Simulation summary

Compound & Case & Method & Average QTAIM charge of the F atoms directly bonded to it before the impulse [e] & Average QTAIM charge of the Hf atoms directly bonded to it before the impulse [e] & Average QTAIM charge of the O atoms directly bonded to it before the impulse [e] \\
\hline
fluorinated monoclinic HfO$_2$(-111) with 18.3 × 10¹⁴ F atoms/cm² & recoil ejection of HfF from the surface, Hf at z$_{top}$ − 2.72 Å (z$_{top}$ = highest atom), HfF kicked as one unit along the outward normal with its shared ligands, bonded to the surface via 4 Hf-O, 3 Hf-F and 1 F-Hf, A = 1.31 nm², T = 0 K & r2SCAN & -0.74 & 2.73 & -1.32 \\